First-principles data

Task: estimate the r2SCAN+rVV10 result for the lithium silver sulfide LiAgS (space group F$\bar{4}$3m).
Answer: share of S p in the valence edge 66 % and share of Ag d in the valence edge 32 %

Q: What does r2SCAN+rVV10 give for Fe$_{4}$H$_{10}$Mg$_{7}$O$_{18}$ (space group Cm)?
A: The density is 3.40 g/cm³, the energy above competing phases is 37 meV/atom and the cohesive energy is 4.69 eV/atom.

Task: estimate the r2SCAN+rVV10 result for the strontium gallium osmium oxide Sr$_{2}$GaOsO$_{6}$ (space group R$\bar{3}$m).
Answer: density 7.34 g/cm³ and cohesive energy 5.58 eV/atom

Q: What does PBE give for BrH$_{3}$Mn$_{2}$O$_{3}$ (space group R$\bar{3}$m)?
A: The energy of formation is -1.09 eV/atom.